Formula & Space group & Theory & Density of states within about 0.2 eV of the Fermi level [states/eV per atom] \\
\hline
TiIr$_3$SiGe & No. 187 & DFT-PBEsol & 0.863 \\